[HSE06] VSnS₄, two-dimensional crystal, biaxial strain ε∥ = -2% (remark: doubtful: this k-mesh is coarse for a metal): work function φ = 6.3 eV
[PBE] GeSc₂SeTe₃, two-dimensional crystal, biaxial strain ε∥ = +0.5% (remark: doubtful): work function φ = 4.6 eV
[PBE] WHfTe₄, two-dimensional crystal, biaxial strain ε∥ = +0.5%: work function φ = 5.0 eV
[PBEsol] TaMoSe₄, two-dimensional crystal: work function φ = 5.5 eV